DFT results

Co5Pd [P4/mmm], (110) surface, 7.2 Å film by DFT (r2SCAN) => magnetic moment 1.64 μB/atom